Simulation summary

At the PET-OMat-S (machine-learned potential) level, Cd2Pt2FeCr in R3m (remark: not the ground state; without LO-TO splitting) shows a maximum zone-center phonon frequency (no LO-TO splitting) of 190 cm-1. According to PBE+D3(BJ), HfTiS4 in P-3m1 (+2% biaxial strain in the (0001) plane, other dimensions held) (remark: without LO-TO splitting) has a maximum zone-center phonon frequency (no LO-TO splitting) of 338 cm-1. At the DFT (PBE) level, ZnSiO3 in Pmn21 (remark: without LO-TO splitting) shows a maximum zone-center phonon frequency (no LO-TO splitting) of 1207 cm-1. According to PET-MAD-S 1.6 (machine-learned potential), TlAl3Mg10 in Cm (remark: without LO-TO splitting) has a maximum zone-center phonon frequency (no LO-TO splitting) of 316 cm-1.